Simulation summary

Formula & Space group & Case & Functional & Remark & Result \\
\hline
GeSb$_2$Se$_2$Te$_2$ & R3m & sheet, 1 layer & r2SCAN+rVV10 & doubtful & electron affinity 5.4 eV \\
(110) Li$_3$Ag surface & Fm$\bar{3}$m & 6.8 Å film & AM05 & doubtful & density of states within about 0.2 eV of the Fermi level 0.389 states/eV per atom \\
Ga$_3$AsSb$_2$ & I$\bar{4}$m2 & As$_{Sb}$ (q = 0), 30-atom cell & PBEsol+D3(BJ) & - & computed gap between filled and empty levels 0.000 eV \\
HgZnSSe & P3m1 & V$_{S}$ (q = 0) (site 2 of 4), 48-atom cell & PBE & - & mean outward shift of the defect site's first shell of neighbours -0.139 Å; largest shift of a host atom 1.707 Å \\
Ba4Sr & - & (100) film, about 11 Å thick ({210} on the underlying cubic axes), with Cs for the outermost Ba & MS2 & - & density of states within about 0.2 eV of the Fermi level 1.433 states/eV per atom \\
InGaAlN$_3$ & P3m1 & V$_{In}$ (q = 0) (site 2 of 2), 36-atom cell, from the pure elements & r2SCAN+D3(BJ) & doubtful: it includes the strain energy of another functional's geometry & formation energy 6.0 eV \\
NaSbSeTe & R3m & (11-20) surface, 6.3 Å film & SCAN & - & computed band gap 0.7 eV \\
In5AlAs6 & P1 & Pb substituting for In (site 2 of 5), 1 in 10 & vdW-DF & doubtful: it includes the strain energy of another functional's geometry & substitution energy 1.0 eV \\
(100) SrAuSi$_3$ surface & I4mm & 8.8 Å film & r2SCAN+D3(BJ) & doubtful & density of states within about 0.2 eV of the Fermi level 0.263 states/eV per atom \\
(110) chalcopyrite CuGaS$_2$ surface & I$\bar{4}$2d & 7.5 Å film & PBEsol & - & surface energy 0.5 J/m² \\
SnTiS$_4$ & P$\bar{3}$m1 & In$_{Ti}$, 1 in 4 & r2SCAN+D3(BJ) & doubtful & net spin moment of the cell 0.219 μB; largest spin moment on one atom 0.024 μB \\
(111) L12 TiZn$_3$ surface & Pm$\bar{3}$m & 17.8 Å film & SevenNet-l3i5 (machine-learned potential) & - & surface energy 1.2 J/m² \\